* one tin atom on an unsupported, defect-free monolayer of 1H-MoTe2: HSE06+rVV10 on r2SCAN+rVV10 geometries (remark: the same calculation in r2SCAN+rVV10 missed its lab check; a lower state that displaces an atom of the sheet isn't counted) binding energy at the most stable site, relative to the free atom (positive = bound) 1.23 eV
* Al3Zr (#139), V_{Al} defect, ZrAl3 prototype, tI16: DFT (r2SCAN) (remark: not checked against measurements) activation volume of migration along the c axis 2.0 Å3, effective attempt frequency from the Vineyard formula, c direction 6.8 THz, absolute value of the imaginary vibrational frequency at the transition state for the jump along the c axis 4.4 THz
* tungstenite (S2W) (#194), Ca_{W} defect, Δμi = 0 for all elements, relative to the elemental phases: rev-vdW-DF2 with HSE06 band edges (remark: not checked against measurements) E_form (EF at midgap) 1.95 eV, equilibrium charge state for a mid-gap Fermi level -2 e
* N2H4* → 2 NH2* on Cl-precovered Mo(110) (8.9 Cl/nm²), in-plane cell area 1.12 nm²: optB88-vdW//rev-vdW-DF2 (remark: not checked against measurements; the layer rearranges into a higher form than its reference, and a lower one may exist) ΔE_rxn (species adsorbed separately) -1.75 eV
* low-density amorphous InGaZnO4 (5.53 g/cm³), In atom (bonded to 6 O; 3.01 Å from the defect) at an O vacancy holding two H (charge +2; as one H on metal and a hydroxyl; the missing O was bonded to 2 In and 2 Zn; nearest metals In at 1.9 Å, In at 2.1 Å, Zn at 2.4 Å, Zn at 3.1 Å and Ga at 3.6 Å): DFT (r2SCAN) (remark: such values missed their lab check, which had only other elements; a learned potential made the glass) ¹¹⁵In NQCC (C_Q) 235 MHz, η (EFG) 0.80
* Al5W (#182), V_{Al} defect, 2d Wyckoff site of Al: r2SCAN + dilute-defect thermodynamics (remark: not checked against measurements) low-T effective defect formation energy, E_f^eff, for the on-stoichiometry crystal 1.95 eV
* an isolated pair of neutral Si and Fe atoms, lowest electronic state found, relative to the separate atoms: scalar-relativistic CCSD(T) (remark: not checked against measurements) interaction energy at a separation of 2 Å -1.661 eV
* reaction of surface-bound MoO(NH)Cl with one hydrogen adatom that leaves MoO(NH) and HCl adsorbed on the Mo/N-terminated (001) face of beta-phase Mo2N: RPBE//rev-vdW-DF2 (remark: this method puts whole depositions too far uphill) ΔE_rxn (species adsorbed separately) 1.43 eV
* Y/F co-substituted tetragonal ZrO2 of space group P42/nmc, with Y on 3.12% of cation sites and F on 1.56% of anion sites, cell and ions relaxed to zero stress, single Zr31YO63F SQS cell: DFT (LDA) (remark: the same calculation in r2SCAN+rVV10 missed its lab check) energy difference from the polar Pca2_1 phase, E − E(Pca2_1) 10.9 meV per formula unit
* β-Ga2O3 (#12), Mn_{Ga} defect, charge 0, spin 2, on the Ga site with 6 O at a mean 2.00 Å, about C1 symmetry, nucleus: Mn with 6 O at 1.92 to 2.21 Å, part of the defect and with the most spin: PBEsol on HSE06 geometries (remark: not checked against measurements) ⁵⁵Mn quadrupole coupling constant CQ -50.2 MHz
* the gas-phase dissociative electron attachment e⁻ + SnCl2Br2 → SnClBr2 + Cl⁻: r2SCAN-D4//ωB97X-D3(BJ) (remark: not checked against measurements) thermochemical threshold at 0 K -0.16 eV
* reaction SiCl* → Cl* + Si* on Si-terminated Mo5Si3(110): harmonic transition-state theory on rev-vdW-DF2 (remark: this method missed its lab check on barriers; the saddle is mainly another motion than the bond's breaking) log₁₀ of the forward rate constant kf (s⁻¹) at 200 °C 2.8, log₁₀ of the forward rate constant kf (s⁻¹) at 300 °C 4.6, log₁₀ of the forward rate constant kf (s⁻¹) at 400 °C 5.8, log10 of the site-normalized backward rate constant in s⁻¹ at unit coverages, 300 °C 3.7